We ran ωB97M-V//r2SCAN+rVV10 on the reaction Al(NMe2)3* → Al vacancy + Al(NMe2)3(g) at a top Al atom (originally bonded to 3 F and 3 O) on fluorinated (0001)-oriented alpha-phase Al2O3, fluorine areal density 10.2×10¹⁴ cm⁻² (1.37 nm² cell of a rebuilt version of the surface) (remark: not checked against measurements; a state may be metastable; the starting site has a lower form; the surface has many rebuilt forms, and lower ones may exist) and found that its desorption energy of the etch product is 6.01 eV.

We ran ωB97M-V//r2SCAN+rVV10 on the reaction HfI4* → Hf vacancy + HfI4(g) at a top Hf atom (originally bonded to 5 F and 1 O) on amorphous HfO2 (6.7 F nm⁻²) (1.19 nm² supercell) (remark: not checked against measurements; a state may be metastable; one patch of a glass that a learned potential made; the surface is metastable, as it has a lower form) and found that its desorption energy of the etch product is 4.54 eV.

When the reaction Al(dmae)2* + F* → Al vacancy + AlF(dmae)2(g) (dmae = 2-dimethylaminoethoxide) at a top Al atom (originally bonded to 6 F) on (01-12) surface of α-AlF3 at its hexacoordinate site (1.92 nm² supercell) is calculated with rev-vdW-DF2//r2SCAN+rVV10 (remark: not checked against measurements; crowded by its periodic images), the desorption energy of the etch product is 4.81 eV.

We ran rev-vdW-DF2//r2SCAN+rVV10 on the reaction ScCl* + 2 F* → Sc vacancy + ScF2Cl(g) at a top Sc atom (originally bonded to 5 F) on ScF3(100) at its fivefold site (1.62 nm² cell) (remark: not checked against measurements; the vacancy's form may be peculiar to r2SCAN+rVV10) and found that its desorption energy of the etch product is 5.07 eV.